amorphous InGaZnO4 (cooled at 3 K/ps), Zn atom (bonded to 5 O and 1 H; to 5 O without the defect; 1.82 Å from the defect) at interstitial H (charge -1; as H on metal; nearest metals Zn at 1.6 Å, Zn at 1.8 Å, Ga at 3.0 Å, Zn at 3.4 Å and Zn at 3.4 Å)
functional: HSE06 on r²SCAN geometries
remark: such values missed their lab check; a learned potential made the glass; usually not the lowest form at this charge; includes a lasting rearrangement of the glass
quadrupole coupling C_Q of ⁶⁷Zn: 11.8 MHz